Simulation summary

When an O vacancy near the interface of amorphous SiO2 on amorphous InGaZnO4 (1.6 Å into the amorphous SiO2 from interface 1, total charge +2, reaction: H in the O vacancy + H on a nearby anion → the vacancy + H2) is calculated with r2SCAN meta-GGA (remark: one path at one site in one model; an end point may not be fully relaxed; may include a change elsewhere in the stack; more than one step, with one saddle converged; the path dips below its start; not checked against measurements), the forward barrier height is 1.03 eV.

We ran r2SCAN meta-GGA on a near-interface Si dangling bond with three C neighbours at nitrided SiO2 on the (0001) and (000-1) faces of 4H-SiC (0.7 Å into the 4H-SiC from interface 1, the Si face, (0001), of 4H-SiC against nitrided SiO2, total charge +1, reaction: Si-H + H in a bond of the channel → bare Si + H2) (remark: one path at one site in one model; the bonds that change differ from those named; the same calculation in HSE06 missed its lab check) and found that its forward barrier height is 0.59 eV, its Ea,rev is 1.09 eV and its ΔE_rxn is -0.50 eV.

We ran RPBE on normal Al-O bond near the interface of a-Al2O3 on a-InGaZnO4 (0.3 Å into the amorphous InGaZnO4 from interface 1, total charge 0, reaction: among the atoms of Al-O + HF, a step that breaks In-O, In-O, In-O, In-O, In-O, O-Al and O-H and forms In-F, In-O, In-O, In-O, In-O, O-Al and O-H) (remark: one path at one site in one model; a more direct path may be much lower; may include a change elsewhere in the stack; not checked against measurements) and found that its forward barrier height is 1.64 eV and its Ea,rev is 1.39 eV.

When normal Ga-O bond near the interface of a-HfO2 on a-InGaZn4O7 (2.1 Å into the amorphous InGaZn4O7 from interface 1, total charge 0, reaction: Ga-O + H2 → Ga-H + H-O) is calculated with HISS (remark: one path at one site in one model; not checked against measurements), the forward barrier height is 0.35 eV.